Simulation summary

We ran r²SCAN on C4NbZr4(001) surface (I4/m, tetragonal) (9.3 Å thick) and found that its density of states within about 0.2 eV of the Fermi energy is 0.414 states/eV per atom. When the (110) surface of Ti2Ru5Al3 (P2/m) (11.1 Å film) is calculated with HISS, the computed bandgap is 0.00 eV. When an antimony-on-ruthenium substitution in WC-type ruthenium monoboride (on 1 of 18 sublattice sites) is calculated with r²SCAN, the unit-cell edge length a is 2.903 Å, the lattice parameter c is 2.824 Å, the average distance from the impurity site to the 6 nearest atoms is 2.386 Å and the volume change per atom is 2.468 %. We ran HSE on Ge2Hf2NbTa(001) surface (Immm, orthorhombic) (22.0 Å thick) and found that its density of states within about 0.2 eV of the Fermi energy is 0.363 states/eV per atom. When Ni3Sb(111) surface (Pm-3m, cubic) (4.2 Å thick) is calculated with HSE, the computed bandgap is 0.00 eV. We ran HSE on PtSiTa (P21/m, monoclinic) and found that its computed bandgap is 0.00 eV. When a neutral oxygen interstitial in AlInMgO4 (Cm, monoclinic) (28-atom supercell, elemental reference states) is calculated with LAK (remark: doubtful: it includes the strain energy of another functional's geometry), the E_f is 1.39 eV. We ran AM05 on a neutral Si vacancy in a sheet of Hf2SiAsTe2 (54-atom cell) (remark: doubtful) and found that its density of states within about 0.4 eV of the Fermi energy is 0.236 states/eV per atom. When the (100) surface of Au3Ag (I4/mmm) (4.1 Å film) is calculated with WC (remark: doubtful: it includes the strain energy of another functional's geometry), the specific surface energy is 1.20 J m⁻². When Co5Mn6Ni(001) surface (Immm, orthorhombic) (12.0 Å thick) is calculated with HSE, the computed bandgap is 0.00 eV. When silver gallium disulfide (Fdd2, orthorhombic) is calculated with HSE, the computed bandgap is 2.27 eV. Measurements on AgGaS2 (chalcopyrite, I-42d) find a band gap of 2.76 eV. When the (001) surface of Sc2NO (C2/c) (8.9 Å film) is calculated with GGA-PBEsol, the specific surface energy is 1.36 J m⁻². When Ba substituting for Cs in Cs2Sb2Al2O7 (P-3m1) (1 in 6) is calculated with DFT-LDA (remark: doubtful: it includes the strain energy of another functional's geometry), the substitutional energy is -0.62 eV. When a platinum-on-nickel substitution (4-fold site) in Ga4IrNi3Y2 (C222, orthorhombic) (on 1 of 9 sublattice sites) is calculated with HSE, the substitutional energy is -1.27 eV. When W3VSe8 (P-6m2) is calculated with r²SCAN+D3(BJ), the density of states within about 0.4 eV of the Fermi energy is 0.126 states/eV per atom, the degree of spin polarisation around EF is -18.36 % and the largest local spin magnetic moment μ_spin is 1.117 μ_B. We ran GGA-PBEsol on In5Ti2Zr (I4/mmm, tetragonal) (remark: without LO-TO splitting) and found that its top zone-centre optical mode is 256 cm^-1. When a cadmium-on-vanadium substitution in O4TaV (I-4m2, tetragonal) (on 1 of 5 sublattice sites) is calculated with HSE, the substitutional energy is 4.82 eV. When the (110) surface of V5Se4 (I4/m) (19.5 Å film) is calculated with r²SCAN, the specific surface energy is 0.54 J m⁻². We ran GGA-PBEsol on caesium auride oxide(10-10) surface (P63/mmc, hexagonal) (6.7 Å thick) and found that its electron affinity (EA) is 1.57 eV. We ran HSE on Hf2Si2Ti (P4/mbm, tetragonal) and found that its density of states within about 0.4 eV of the Fermi energy is 0.558 states/eV per atom. When CdKSnTe4Tl(010) surface (I222, orthorhombic) (8.4 Å thick) is calculated with MACE-MPA-0 (machine-learned potential), the specific surface energy is 0.09 J m⁻². When a 2D sheet of MoNbS2Se2 (Cm, monoclinic) (2-layer) is calculated with HSE06+D3(BJ), the density of states within about 0.2 eV of the Fermi energy is 0.333 states/eV per atom. When AsLaRu2Si (I4mm, tetragonal) is calculated with r²SCAN+SOC (remark: doubtful: it includes the strain energy of another functional's geometry), the heat of formation is -0.95 eV per atom. When InTi5(10-10) surface (P-62m, hexagonal) (8.7 Å thick) is calculated with r²SCAN, the specific surface energy is 2.24 J m⁻². When an antimony-on-silicon substitution in GeSi (P4122, tetragonal) (on 1 of 32 sublattice sites) is calculated with TM (remark: doubtful: it includes the strain energy of another functional's geometry), the substitutional energy is 0.79 eV. We ran r²SCAN on Ga4AlN2AsP2 (Pm) and found that its average volume per atom is 17.0 Å³ per atom. When the neutral manganese vacancy (6-fold site) in Al2B2Mn3 (Cmmm, orthorhombic) (35-atom supercell, elemental reference states) is calculated with rMS-RPBEl (remark: doubtful: it includes the strain energy of another functional's geometry), the E_f is 1.17 eV. When GaO2Tl (Ima2, orthorhombic) is calculated with GGA-PBEsol, the lowest zone-center optical phonon frequency (negative if imaginary) is 58.13 cm^-1. When BGa2P3 (Cm, monoclinic) is calculated with DFT-LDA, the electron effective mass m* is 0.31 m_0. When a manganese-on-cobalt substitution in Co3Ir3MoW (P-6m2, hexagonal) (on 1 of 9 sublattice sites) is calculated with r²SCAN, the substitutional energy is 0.02 eV. We ran CAM-B3LYP on a mercury-on-silver substitution (site 2 of 2) in Ag2Cl6NaSc (R3, rhombohedral) (on 1 of 8 sublattice sites) and found that its computed ε(lowest unoccupied) − ε(highest occupied) is 4.026 eV, its total magnetic moment per cell is 1 μ_B and its largest local spin magnetic moment μ_spin is 0.474 μ_B. We ran MS-PBEl on Cd2PbS5Sn2 (C2/m, monoclinic) (remark: doubtful: it includes the strain energy of another functional's geometry) and found that its heat of formation is -0.37 eV per atom.